According to PBEsol on rescaled r2SCAN geometries, cleavage through a sheet of Pb on Si sites in the (111) plane of Si [Fd-3m] (1.95 Pb per nm² or 1 per 4 primitive cells of the plane, neutral cell, cut between atomic planes 2.36 Å apart) (remark: not checked against measurements) has a W_sep(with Pb) − W_sep(pure) per Pb atom for rigid cleavage of -0.72 eV, a critical stress σc for rigid cleavage, estimated at the r²SCAN peak-stress opening of 19.9 GPa and a peak traction change Δσ_max/σ_max,0 relative to the pure crystal (estimated at the r²SCAN peak opening) of -6.8 %.